Simulation summary

Calculations on a-Hf$_{2}$Si (liquid-quenched, without atomic vibrations) with PBEsol + Kubo-Greenwood (remark: the same calculation in r2SCAN missed its lab check on glasses; not fully relaxed; a learned potential made the glass) yield a residual resistivity of 191 micro-ohm cm.
With ωB97M-V without VV10//ωB97X-D3(BJ), we obtain for gaseous NiCl2(OMe2) (name: dichloro(dimethyl ether)nickel) (remark: not checked against measurements) a mean static electronic polarisability of 12.9 Å3.